DFT results

Formula, Case, Theory, Remark, ¹⁷O quadrupole coupling C_Q (eQV_zz/h) [MHz]
amorphous In-Zn-O with In:Zn = 2:1, "O atom (bonded to 2 In and 1 Zn; 3.17 Å from the defect) at interstitial H (charge -1; as H on metal; nearest metals In at 1.8 Å, In at 1.9 Å, In at 3.0 Å, In at 3.4 Å and Zn at 3.7 Å)", HSE06 on r2SCAN geometries, such values missed their lab check; a learned potential made the glass; usually not the lowest form at this charge; includes a lasting rearrangement of the glass, 5.00